When Nb3InB2 [P6_3/mmc] is calculated with r2SCAN, the Nb 4d PDOS at EF (states/eV/Nb atom) is 0.67, the In 5s PDOS at EF (states/eV/In atom) is 0.011, the In 5p PDOS at EF (states/eV/In atom) is 0.080 and the B 2p PDOS at EF (states/eV/B atom) is 0.043.
When Zr4GeP2 [Cmcm] is calculated with r2SCAN, the Zr 4d PDOS at EF (states/eV/Zr atom) is 0.48, the Ge 4s PDOS at EF (states/eV/Ge atom) is 0.004, the Ge 4p PDOS at EF (states/eV/Ge atom) is 0.052 and the P 3p PDOS at EF (states/eV/P atom) is 0.053.
When Ti2PdZn8 [C2/m] is calculated with r2SCAN, the Ti 3d PDOS at EF (states/eV/Ti atom) is 1.08, the Pd 4d PDOS at EF (states/eV/Pd atom) is 0.16 and the Zn 3d PDOS at EF (states/eV/Zn atom) is 0.009.
When Ca3YZr2As6 [C2/m] is calculated with r2SCAN, the Ca 3d PDOS at EF (states/eV/Ca atom) is 0.10, the Y 4d PDOS at EF (states/eV/Y atom) is 0.11, the Zr 4d PDOS at EF (states/eV/Zr atom) is 0.13, the As 4s PDOS at EF (states/eV/As atom) is 0.003 and the As 4p PDOS at EF (states/eV/As atom) is 0.34.
When Sc3Rh3Ge2As [P-62m] is calculated with r2SCAN, the Sc 3d PDOS at EF (states/eV/Sc atom) is 0.41, the Rh 4d PDOS at EF (states/eV/Rh atom) is 0.50, the Ge 4s PDOS at EF (states/eV/Ge atom) is 0.029, the Ge 4p PDOS at EF (states/eV/Ge atom) is 0.10, the As 4s PDOS at EF (states/eV/As atom) is 0.016 and the As 4p PDOS at EF (states/eV/As atom) is 0.32.
When BiCrIrO6 [P4_2nm] is calculated with r²SCAN+U, the Bi 6s PDOS at EF (states/eV/Bi atom) is 0.056, the Bi 6p PDOS at EF (states/eV/Bi atom) is 0.006, the Cr 3d PDOS at EF (states/eV/Cr atom) is 0.043, the Ir 5d PDOS at EF (states/eV/Ir atom) is 0.28 and the O 2p PDOS at EF (states/eV/O atom) is 0.056.
When Sc5HfPd4 [P4/mmm] is calculated with r2SCAN, the Sc 3d PDOS at EF (states/eV/Sc atom) is 0.72, the Hf 5d PDOS at EF (states/eV/Hf atom) is 1.10 and the Pd 4d PDOS at EF (states/eV/Pd atom) is 0.16.
We ran r2SCAN on TaVW4 [P4/mmm] and found that its Ta 5d PDOS at EF (states/eV/Ta atom) is 0.30, its V 3d PDOS at EF (states/eV/V atom) is 0.48 and its W 5d PDOS at EF (states/eV/W atom) is 0.26.
When Mg2Rh [Cmcm] is calculated with r2SCAN, the Rh 4d PDOS at EF (states/eV/Rh atom) is 0.23.
When BaMgRhIn2 [P4/mmm] is calculated with r2SCAN, the Ba 5d PDOS at EF (states/eV/Ba atom) is 0.89, the Rh 4d PDOS at EF (states/eV/Rh atom) is 0.51, the In 5s PDOS at EF (states/eV/In atom) is 0.018 and the In 5p PDOS at EF (states/eV/In atom) is 0.39.
We ran r2SCAN on Zr5TiZn3 [P6_3/mcm] and found that its Zr 4d PDOS at EF (states/eV/Zr atom) is 0.69, its Ti 3d PDOS at EF (states/eV/Ti atom) is 0.54 and its Zn 3d PDOS at EF (states/eV/Zn atom) is 0.012.
When Ba4CaLa3Te8 [R-3m] is calculated with r²SCAN+rVV10, the Ba 5d PDOS at EF (states/eV/Ba atom) is 0.53, the Ca 3d PDOS at EF (states/eV/Ca atom) is 0.23, the La 5d PDOS at EF (states/eV/La atom) is 1.05, the La 4f PDOS at EF (states/eV/La atom) is 0.16, the Te 5s PDOS at EF (states/eV/Te atom) is 0.002 and the Te 5p PDOS at EF (states/eV/Te atom) is 0.051.
When BaRu2Si2 [Fddd] is calculated with r2SCAN, the Ba 5d PDOS at EF (states/eV/Ba atom) is 0.16, the Ru 4d PDOS at EF (states/eV/Ru atom) is 0.31 and the Si 3p PDOS at EF (states/eV/Si atom) is 0.15.
When Co2ZnSi [Fm-3m] is calculated with r2SCAN, the Co 3d PDOS at EF (states/eV/Co atom) is 0.43, the Zn 3d PDOS at EF (states/eV/Zn atom) is 0.014 and the Si 3p PDOS at EF (states/eV/Si atom) is 0.16.
We ran r2SCAN on V2IrSi2 [P4/mbm] and found that its V 3d PDOS at EF (states/eV/V atom) is 0.72, its Ir 5d PDOS at EF (states/eV/Ir atom) is 0.18 and its Si 3p PDOS at EF (states/eV/Si atom) is 0.049.
We ran r²SCAN+U on BiCu3Cr4O12 [Im-3] and found that its Bi 6s PDOS at EF (states/eV/Bi atom) is 0.001, its Bi 6p PDOS at EF (states/eV/Bi atom) is 0.099, its Cu 3d PDOS at EF (states/eV/Cu atom) is 0.009, its Cr 3d PDOS at EF (states/eV/Cr atom) is 0.53 and its O 2p PDOS at EF (states/eV/O atom) is 0.14.
We ran r2SCAN on SrAu2GaSn [P4/nmm] and found that its Sr 4d PDOS at EF (states/eV/Sr atom) is 0.44, its Au 5d PDOS at EF (states/eV/Au atom) is 0.10, its Ga 4s PDOS at EF (states/eV/Ga atom) is 0.061, its Ga 4p PDOS at EF (states/eV/Ga atom) is 0.62, its Sn 5s PDOS at EF (states/eV/Sn atom) is 0.11 and its Sn 5p PDOS at EF (states/eV/Sn atom) is 0.40.
When TiFeNiGa [F-43m] is calculated with r2SCAN, the Ti 3d PDOS at EF (states/eV/Ti atom) is 0.49, the Fe 3d PDOS at EF (states/eV/Fe atom) is 0.47, the Ni 3d PDOS at EF (states/eV/Ni atom) is 0.42, the Ga 4s PDOS at EF (states/eV/Ga atom) is 0.017 and the Ga 4p PDOS at EF (states/eV/Ga atom) is 0.18.
We ran r2SCAN on Pd3AgAu [C2/m] and found that its Pd 4d PDOS at EF (states/eV/Pd atom) is 1.28, its Ag 4d PDOS at EF (states/eV/Ag atom) is 0.077 and its Au 5d PDOS at EF (states/eV/Au atom) is 0.26.
We ran r2SCAN on SrRh2B2 [I4/mmm] and found that its Sr 4d PDOS at EF (states/eV/Sr atom) is 0.15, its Rh 4d PDOS at EF (states/eV/Rh atom) is 0.10 and its B 2p PDOS at EF (states/eV/B atom) is 0.12.
We ran r2SCAN on Y2Ni2Rh5Zn [P4/mbm] and found that its Y 4d PDOS at EF (states/eV/Y atom) is 0.23, its Ni 3d PDOS at EF (states/eV/Ni atom) is 0.86, its Rh 4d PDOS at EF (states/eV/Rh atom) is 0.87 and its Zn 3d PDOS at EF (states/eV/Zn atom) is 0.025.
When SrMgAu2Al [I-4m2] is calculated with r2SCAN, the Sr 4d PDOS at EF (states/eV/Sr atom) is 0.72, the Au 5d PDOS at EF (states/eV/Au atom) is 0.082 and the Al 3p PDOS at EF (states/eV/Al atom) is 0.76.
We ran r2SCAN on C14 VBe2 [P63/mmc] and found that its V 3d PDOS at EF (states/eV/V atom) is 1.23.
When Zr9Mo4P [P63/mmc] is calculated with r2SCAN, the Zr 4d PDOS at EF (states/eV/Zr atom) is 0.70, the Mo 4d PDOS at EF (states/eV/Mo atom) is 0.59 and the P 3p PDOS at EF (states/eV/P atom) is 0.098.
When La3MgIn2 [P-3m1] is calculated with r2SCAN, the La 5d PDOS at EF (states/eV/La atom) is 1.02, the La 4f PDOS at EF (states/eV/La atom) is 0.082, the In 5s PDOS at EF (states/eV/In atom) is 0.033 and the In 5p PDOS at EF (states/eV/In atom) is 0.29.
We ran r2SCAN on MgAu4Zn2In [R-3m] and found that its Au 5d PDOS at EF (states/eV/Au atom) is 0.057, its Zn 3d PDOS at EF (states/eV/Zn atom) is 0.006, its In 5s PDOS at EF (states/eV/In atom) is 0.12 and its In 5p PDOS at EF (states/eV/In atom) is 0.33.
We ran r²SCAN+rVV10 on RhHfTe4 [P2/m] and found that its Rh 4d PDOS at EF (states/eV/Rh atom) is 0.41, its Hf 5d PDOS at EF (states/eV/Hf atom) is 0.20, its Te 5s PDOS at EF (states/eV/Te atom) is 0.006 and its Te 5p PDOS at EF (states/eV/Te atom) is 0.44.
When CuSi [Pnma] is calculated with r2SCAN, the Cu 3d PDOS at EF (states/eV/Cu atom) is 0.053 and the Si 3p PDOS at EF (states/eV/Si atom) is 0.13.
We ran r2SCAN on Ce2PaS6 [Immm] and found that its Ce 5d PDOS at EF (states/eV/Ce atom) is 0.028, its Ce 4f PDOS at EF (states/eV/Ce atom) is 2.70, its Pa 6d PDOS at EF (states/eV/Pa atom) is 0.019, its Pa 5f PDOS at EF (states/eV/Pa atom) is 0.12 and its S 3p PDOS at EF (states/eV/S atom) is 0.038.
We ran r2SCAN on TaNiIr [P6_3/mmc] and found that its Ta 5d PDOS at EF (states/eV/Ta atom) is 0.20, its Ni 3d PDOS at EF (states/eV/Ni atom) is 0.10 and its Ir 5d PDOS at EF (states/eV/Ir atom) is 0.21.
When ordered Hf0.5Zr0.5CuGa [P-6m2] is calculated with r2SCAN, the Hf 5d PDOS at EF (states/eV/Hf atom) is 0.39, the Zr 4d PDOS at EF (states/eV/Zr atom) is 0.51, the Cu 3d PDOS at EF (states/eV/Cu atom) is 0.081, the Ga 4s PDOS at EF (states/eV/Ga atom) is 0.003 and the Ga 4p PDOS at EF (states/eV/Ga atom) is 0.11.
When La2IrCu3Ga4 [P-4m2] is calculated with r2SCAN, the La 5d PDOS at EF (states/eV/La atom) is 0.89, the La 4f PDOS at EF (states/eV/La atom) is 0.079, the Ir 5d PDOS at EF (states/eV/Ir atom) is 0.66, the Cu 3d PDOS at EF (states/eV/Cu atom) is 0.14, the Ga 4s PDOS at EF (states/eV/Ga atom) is 0.040 and the Ga 4p PDOS at EF (states/eV/Ga atom) is 0.51.